DFT results

amorphous In-Ga oxide (In:Ga = 1:1), Ga atom (bonded to 5 O at 1.88 to 2.07 Å), defect-free, quenched sample 1
functional: r2SCAN with semicore states
remark: such values missed their lab check; a learned potential made the glass
nuclear quadrupole coupling constant C_Q of ⁷¹Ga: 17.5 MHz